Calculated properties

## amorphous TiSi2O6, one Ar atom, at one cell's bottleneck, in a ring of 3 Ti, 4 Si and 7 O atoms, centred 2.19 Å from the nearest atom of the undisturbed glass, closest contact Ar to O 2.59 Å
rev-vdW-DF2 on r²SCAN+rVV10 geometries results
remark: not checked against measurements; a learned potential made the glass; counted from a lower form of the glass
barrier to diffusion (highest point of the easiest path through the glass, relative to the lowest site): 1.54 eV